DFT results

Formula	Space group	System	experiment	Theory	Remark	Net magnetic moment [μB/atom]
Ir2CrO6	P42/mnm	-	-	PBE+U	-	0.26
rock salt GdN	-	(110) plane strained biaxially by +0.5%	unstrained GdN (Fm-3m): saturation moment per atom = 3.5 μB	PBE	-	3.50
CaPdCoP$_2$ (calcium palladium cobalt phosphide)	I$\bar{4}$m2	-	-	r²SCAN	-	0.00
DyLaRu$_6$C$_4$ (dysprosium lanthanum ruthenium carbide)	P6/mmm	(11$\bar{2}$0) plane strained biaxially by +1.2%	-	PBE	-	0.41
VPF	Cmmm	-	-	HSE06	not the ground state	0.42
Cs$_2$AgTiF$_6$ (cesium silver titanium fluoride)	Fm$\bar{3}$m	pressure: 3 GPa	-	PBEsol	-	0.10
NaCoO$_2$ (sodium cobalt oxide)	Pmmn	uniaxially strained by +2% along [001]	-	SCAN	-	0.50
RbPtVF$_6$ (rubidium platinum vanadium fluoride)	Imma	-	-	r²SCAN	-	0.00
HfZrVSe$_6$ (hafnium zirconium vanadium selenide)	-	ultrathin sheet, biaxially strained in plane by +2%	-	PBEsol	-	0.23
CoNiAl2	P4/mmm	-3.6% biaxial strain in the (110) plane	-	PBE	-	0.00
Fe-Cu-Sn compound Fe$_6$CuSn$_4$	R$\bar{3}$m	pressure: 20 GPa	-	r²SCAN	-	1.19
FeAl4O7	Cmcm	-	-	PBE+U	-	0.33
CdCr$_2$Te$_4$ (cadmium chromium telluride)	Fd$\bar{3}$m	-	-	r²SCAN	-	0.86
Pd-Ni compound PdNi$_2$	P$\bar{3}$m1	-	-	WC	doubtful: the cell isn't fully relaxed	0.00
warwickite Fe$_2$BO$_4$	Pnma	-	-	PBE+U	-	0.14
Mn-Pt-Ni compound Mn$_2$PtNi$_5$	Cmmm	[100] axis strained by +2%, remaining dimensions unchanged	-	PBEsol	-	1.18